Simulation summary

crystalline HfAlN2 in contact with Al2O3, with 7 O/nm² at the interface by r2SCAN (remark: a learned potential made the glass; this method failed its lab check) => Φm,eff 5.581 eV
Mo0.25W0.75Se2/WTeS bilayer by r2SCAN+rVV10 with HSE06 band edges (remark: this method failed a lab check: barrier for holes) => band offset VBM(bottom layer) − VBM(top layer) -0.672 eV